MACE-MPA-0 (machine-learned potential) run on rhombohedral GeHfO6Zn2 (No. 146) (remark: doubtful) finished: mixing energy relative to ZnHfO3 and ZnGeO3 in the R3c structure = -3.224 meV/atom